TiO2(101) (anatase, clean surface), surface Ti atom (bonded to 5 O, and to N of the adsorbate; 0.8 Å below the adsorbate-free surface's top heavy atom) beside intact adsorbed aniline, adsorption density 0.86 nm⁻²
functional: r²SCAN on r²SCAN+rVV10 geometries
net Bader charge of the titanium atom in the ground state: 2.28 e

bare C54-TiSi2(001), surface Ti atom (bonded to H and 7 Si, and to C and Al of the adsorbate; 0.1 Å above the adsorbate-free surface's top heavy atom) beside reacted AlMeCl2 (inserted into a surface bond), coverage 0.64 per nm²
functional: r²SCAN on r²SCAN+rVV10 geometries
remark: the thin slab distorts; the surface is metastable, as it has a lower form; other products may be lower
net Bader charge of the titanium atom in the ground state: 1.25 e
QTAIM charge of Ti in the presence of the core hole, including the hole's charge: 0.85 e